{"compound": "ordered Cd0.5Zn0.25Hg0.25Te", "space_group": "Pm", "method": "r2SCAN meta-GGA", "electron band mass [m_0]": 0.07}
{"compound": "BiSbTe2I2", "space_group": "Pm", "method": "vdW-DF3-opt2", "electron band mass [m_0]": 0.37}